[HSE06] Rb₃PoH (space group #166), neutral V_H, 35-atom simulation cell, with respect to the elemental phases (remark: doubtful: it includes the strain energy of another functional's geometry): E_f = 1.1 eV
[PBEsol] HfSi₆C₇ (space group #44): formation energy per atom = -0.2 eV per atom
[r2SCAN] SrNi₂F₆ (112̄0) surface (space group #162), film 10.4 angstroms in thickness: ionisation energy = 6.6 eV
[PBEsol] Mg₂NiTe₃ (space group #182) (remark: not the ground state; doubtful: the cell and its end members may not have kept one structure): E_mix (ref. MgTe and NiTe, both P63/mmc) = 200.8 meV per atom
[r2SCAN] Pt₃Sn₂ (space group #63), In_Sn (7-fold site), 1 out of 12: D(E) averaged from about 0.4 eV below to about 0.4 eV above E_F = 0.376 states/eV per atom
[MACE-MPA-0 (machine-learned potential)] NiZnAs (space group #216), neutral As_Ni, 24-atom simulation cell, with respect to the elemental phases: E_f = 1.6 eV
[PET-MAD-S 1.6 (machine-learned potential)] ZrW4O12 (space group I4/mmm), Ta substituting for W, 1 in 8: substitutional energy = -2.8 eV
[rVV10] PbAt₂ (space group #166), ultrathin sheet, N = 3 layers: CBM depth below vacuum = 4.2 eV
[AM05] Y₂P₂TeSe (space group #2) (remark: doubtful: it includes the strain energy of another functional's geometry): E_mix (ref. YPSe and YPTe, both P21/m) = 32.22 meV per atom
[PBEsol] MnBiO₄ (space group #65), Mg_Mn, 1 out of 4: substitutional energy = -1.2 eV
[HSE06] Pt₃Zn₂ (101̄1) surface (space group #166), film 7.3 angstroms in thickness: E_vac − E_F = 4.8 eV
[r2SCAN] UTi2O6 (space group C2/m), Bi substituting for Ti, 1 in 8 (remark: doubtful): D(E) averaged from about 0.4 eV below to about 0.4 eV above E_F = 0.200 states/eV per atom, spin polarization around the Fermi energy = 81.37 %